Calculated properties

Within optB88-vdW//rev-vdW-DF2, the reaction BH3* → BH2* + H* on Mo(110) precovered with 10.7 O per nm² (1.12 nm² cell) (remark: the same calculation in rev-vdW-DF2 missed its lab check on clean surfaces' barriers; the layer has a lower arrangement that the search missed; the layer rearranges into a higher form than its reference, and a lower one may exist; any barrier to entering the layer is left out) is found to have an energy of the transition state relative to the gas-phase reactant of -1.82 eV. Within rev-vdW-DF2, the bond-breaking step RuCl2(CO)3* → RuCl(CO)3* + chlorine adatom on ruthenium (0001) with a preadsorbed NH density of 7.9 nm⁻² (1.02 nm² cell) (remark: this method missed its lab check on clean surfaces' barriers; the barrier may be too high, as the path starts above the reactants' lowest state; the layer rearranges into a higher form than its reference, and a lower one may exist) is found to have an energy of the transition state relative to the gas-phase reactant of -2.71 eV and an energy of the transition state less that on the clean surface, both relative to the gas of 2.09 eV. the reaction Rh(Me-amd)(CO)2* → Rh(CO)2* + Me-amd* on Rh(111) precovered with 7.6 CO per nm² (1.57 nm² cell, Me-amd: N,N'-dimethylacetamidinate) was studied in optB88-vdW//rev-vdW-DF2 (remark: the same calculation in rev-vdW-DF2 missed its lab check on clean surfaces' barriers; any barrier to entering the layer is left out), where its energy of the transition state relative to the gas-phase reactant equals -2.29 eV.